HoBiO3 (space group R3c) / r²SCAN / electron polaron level depth (E_CBM − ε_pol) 2.64 eV / E_ST (electron) 0.73 eV
β-zinc molybdate / r²SCAN / electron polaron level depth (E_CBM − ε_pol) 0.58 eV / E_ST (electron) 0.04 eV / depth of the small electron polaron state localised on molybdenum 0.58 eV
sodium orthovanadate (space group Pnma) / r²SCAN / electron polaron level depth (E_CBM − ε_pol) 1.89 eV / E_ST (electron) 0.85 eV / depth of the small electron polaron state localised on vanadium 1.89 eV
BiMg2VO6 (space group Cmcm) / r²SCAN / electron polaron level depth (E_CBM − ε_pol) 1.66 eV / E_ST (electron) 0.67 eV